Computed values

SevenNet-l3i5 (machine-learned potential) run on Sr2NbSnO6 (P4/mmm) finished: single-crystal elastic constant C44 = 55.62 GPa, Poisson's ratio νH in the Hill approximation = 0.289, polycrystalline longitudinal sound velocity = 6.516 km/s, speed of sound (shear waves, polycrystal) = 3.551 km/s, Debye temperature from elastic wave velocities = 490.3 K
PET-OMat-S (machine-learned potential) run on K3SbBi2O9 (P4/mmm, #123) finished: single-crystal elastic constant C44 = 54.64 GPa, Poisson's ratio νH in the Hill approximation = 0.164, polycrystalline longitudinal sound velocity = 5.507 km/s, speed of sound (shear waves, polycrystal) = 3.491 km/s, Debye temperature from elastic wave velocities = 463.8 K
DFT (PBEsol) run on TiRu (Pm-3m, #221), constrained to the HfRu lattice finished: single-crystal elastic constant C44 = 52.06 GPa, Poisson's ratio νH in the Hill approximation = 0.233, polycrystalline longitudinal sound velocity = 5.242 km/s, speed of sound (shear waves, polycrystal) = 3.095 km/s, Debye temperature from elastic wave velocities = 400.8 K
SevenNet-0 (machine-learned potential) run on ordered CdS0.5Se0.5 (R-3m, #166) finished: single-crystal elastic constant C44 = 22.17 GPa, Poisson's ratio νH in the Hill approximation = 0.343, polycrystalline longitudinal sound velocity = 3.939 km/s, speed of sound (shear waves, polycrystal) = 1.927 km/s, Debye temperature from elastic wave velocities = 228.9 K
MACE-MPA-0 (machine-learned potential) run on Mg3PdCu8 (P-4m2, #115) finished: single-crystal elastic constant C44 = 50.92 GPa
PET-OMat-S (machine-learned potential) run on RuIrCo (P3m1, #156) finished: single-crystal elastic constant C44 = 138.1 GPa
PET-OMat-S+D3(BJ) (machine-learned potential) run on ordered In0.5Ga0.5Se (R3m, #160) finished: single-crystal elastic constant C44 = 10.64 GPa
EAM (force field) run on CoAlNi2 (R3m, #160) (remark: doubtful: it relaxed to a cell whose proportions differ from the given one's by over 8%) finished: single-crystal elastic constant C44 = 35.89 GPa, Poisson's ratio νH in the Hill approximation = 0.328, polycrystalline longitudinal sound velocity = 5.046 km/s, speed of sound (shear waves, polycrystal) = 2.551 km/s, Debye temperature from elastic wave velocities = 370.9 K
DFT (PBEsol) run on PbSiGe2 (P-4m2, #115) finished: single-crystal elastic constant C44 = 37.21 GPa
MACE-MPA-0 (machine-learned potential) run on Sc2Al2As3N (I4/mmm, #139) finished: single-crystal elastic constant C44 = 41.19 GPa
PET-OMat-S (machine-learned potential) run on RhCo4 (R-3m, #166) finished: single-crystal elastic constant C44 = 87.27 GPa
MACE-MPA-0 (machine-learned potential) run on MnCo5Pd2 (P3m1, #156) finished: single-crystal elastic constant C44 = 46.15 GPa
PET-OMat-S (machine-learned potential) run on LaCoPdSi2 (I-4m2, #119) finished: single-crystal elastic constant C44 = 79.86 GPa
PET-MAD-S 1.6 (machine-learned potential) run on Li6Mg5Al (P3m1, #156) finished: single-crystal elastic constant C44 = 13.00 GPa, Poisson's ratio νH in the Hill approximation = 0.293, polycrystalline longitudinal sound velocity = 6.088 km/s, speed of sound (shear waves, polycrystal) = 3.296 km/s, Debye temperature from elastic wave velocities = 402.5 K
PET-OMat-S (machine-learned potential) run on Ti3Ta3Al2C4 (P-3m1, #164) finished: single-crystal elastic constant C44 = 134.1 GPa
MACE-MPA-0 (machine-learned potential) run on ordered Ta0.25Nb0.75N (P3m1, #156) finished: single-crystal elastic constant C44 = 40.50 GPa, Poisson's ratio νH in the Hill approximation = 0.411, polycrystalline longitudinal sound velocity = 5.779 km/s, speed of sound (shear waves, polycrystal) = 2.244 km/s, Debye temperature from elastic wave velocities = 323.2 K